Computed values

We ran PBE+D3(BJ) on As substituting for S (site 3 of 3) in WMo3S3Se5 (P3m1) (1 in 9) and found that its substitution energy is 1.7 eV.

When a Hg atom occupying an Al lattice site in rhombohedral GaAlNAs (R3m) (1-in-7 replacement) is calculated with PBE (remark: doubtful: it includes the strain energy of another functional's geometry), the substitution energy is 0.9 eV.

When Ge substituting for Ga in ScInGa2O6 (P-3m1) (1 in 6) is calculated with LDA (remark: doubtful: it includes the strain energy of another functional's geometry), the substitution energy is 1.9 eV.

We ran PBE on P substituting for Ge (site 4 of 7) in SnGe7Si2 (Cm) (1 in 21) (remark: doubtful: it includes the strain energy of another functional's geometry) and found that its substitution energy is 0.5 eV.

When a C atom occupying a N lattice site (site 6 of 6) in trigonal ordered Ga₀.₅Al₀.₅N (P3m1) (1-in-24 replacement) is calculated with r²SCAN+rVV10, the substitution energy is 4.1 eV.

When a K atom occupying a Ba lattice site in rhombohedral BaPbSSe (R3m) (1-in-7 replacement) is calculated with PBE, the substitution energy is 2.8 eV.

When F substituting for O (site 2 of 6) in CuZnO2 (P3m1) (1 in 18) is calculated with PBEsol, the substitution energy is -1.3 eV.

When a Ga atom occupying a B lattice site in hexagonal ReB₂ (1-in-16 replacement) is calculated with r²SCAN (remark: doubtful), the substitution energy is 3.4 eV.

We ran PBEsol on an As atom occupying a Se lattice site in trigonal SnWS₃Se (P3m1) (-1% (0001) epitaxial strain, dopant fraction 1/4) (remark: doubtful: it includes the strain energy of another functional's geometry) and found that its substitution energy is 1.3 eV.

We ran rSCAN on a Sc atom occupying a Nb lattice site in Nb₂CP MAX phase (1-in-16 replacement) (remark: doubtful: it includes the strain energy of another functional's geometry) and found that its substitution energy is -1.1 eV.

We ran LDA on N substituting for O in cubic Ag2O (Pn-3m) (1 in 8) (remark: doubtful: it includes the strain energy of another functional's geometry) and found that its substitution energy is 2.7 eV.

When a Bi atom occupying a S lattice site in trigonal ordered HfS₀.₅Se₁.₅ (P3̄m1) (1-in-6 replacement) is calculated with LDA (remark: doubtful: it includes the strain energy of another functional's geometry), the substitution energy is 3.3 eV.

We ran PBEsol+D3 on a C atom occupying a N lattice site in monoclinic Ca₂AuN (P2₁/m) (1-in-8 replacement) (remark: doubtful: it includes the strain energy of another functional's geometry) and found that its substitution energy is 4.4 eV.

We ran PBEsol on a Bi atom occupying a Sn lattice site (next to 6 S) in monoclinic TiSn₃S₇Se (Cm) (1-in-6 replacement) and found that its substitution energy is 1.0 eV.

When a N atom occupying an O lattice site (site 3 of 3) in monoclinic TiSi₂O₆ (C2) (1-in-24 replacement) is calculated with PBE, the substitution energy is 5.3 eV.

We ran PBEsol on Mg substituting for Si (site 1 of 15) in GeSi15 (P3m1) (1 in 45) and found that its substitution energy is 2.2 eV.

When a N atom occupying a C lattice site in rhombohedral ZrTaC₂ (R3̄m) (1-in-14 replacement) is calculated with PET-OMAD-S (machine-learned potential), the substitution energy is -1.6 eV.

When a Ca atom occupying a K lattice site in orthorhombic KMgP (Cmme) (1 in every 8, with -4.5% equibiaxial strain parallel to (110) in the ordered crystal's frame) is calculated with PBEsol, the substitution energy is 0.6 eV.

When a W atom occupying a Re lattice site in tetragonal ReNCl₄ (I4) (1-in-4 replacement) is calculated with rev-vdW-DF2, the substitution energy is -0.3 eV.

When a Te atom occupying a Se lattice site (next to 2 Nb and 1 W) in triclinic NbWS₃Se (P1) (1-in-4 replacement) is calculated with rev-vdW-DF2 (remark: doubtful: it includes the strain energy of another functional's geometry), the substitution energy is 0.8 eV.

We ran r²SCAN on a Ti atom occupying a Mo lattice site in hexagonal NbMoN₂ (P6̄m2) (1-in-9 replacement) and found that its substitution energy is -4.4 eV.

When P substituting for Se in HfSn2S5Se (P3m1) (1 in 4) is calculated with r²SCAN+D3(BJ), the substitution energy is 2.0 eV.

When a Ge atom occupying a Ga lattice site (site 1 of 2) in epsilon-GaTe (1-in-16 replacement) is calculated with MACE-MPA-0+D3(BJ) (machine-learned potential), the substitution energy is 0.8 eV.

When a Zn atom occupying an In lattice site in w-InN (1-in-18 replacement) is calculated with PBE, the substitution energy is 1.3 eV.